[r2SCAN meta-GGA] Cd1 K2 O4 Si1 [Pc, monoclinic]: mean atomic volume = 15.8 Å³/atom
[r2SCAN+rVV10] LiPaO3 [I41/amd]: calculated band gap E_g = 2.90 eV